hexagonal Ge3Hf3N8 (space group P-6) by DFT (LDA) => harmonic average of the effective mass of holes over crystal directions 1.277 m0
orthorhombic YAuS2O8 (space group Amm2) by DFT (LDA) (remark: doubtful) => harmonic average of the effective mass of holes over crystal directions 1.246 m0
orthorhombic Pb2TiSnO6 (space group Pmm2) by PBE+U => harmonic average of the effective mass of holes over crystal directions 0.630 m0
rhombohedral Sc2PbSnO6 (space group R3), shear strain of +2.25% between the [1-100] and [11-20] directions by DFT (PBEsol) (remark: doubtful) => harmonic average of the effective mass of holes over crystal directions 2.213 m0